compound & symmetry & method & remark & energy of mixing from CsPbBr3 and CsPbI3 in the Pnma structure [meV/atom] \\
\hline
CsPbIBr$_2$ (cesium lead iodide dibromide) & Pmn2$_1$ & HSE12s & doubtful: it includes the strain energy of another functional's geometry & 9.476 \\